According to PBEsol, Zn3CuS4 (P-43m) has a vL (polycrystal) of 5.178 km s⁻¹, a transverse wave speed cT in a polycrystalline solid of 2.451 km s⁻¹ and a Debye temperature from elastic constants of 309.8 K.

According to SevenNet-0 (machine-learned potential), Ta2Ru3IrCo2 (Pmm2) has a formation energy from the elements of -0.26 eV per atom.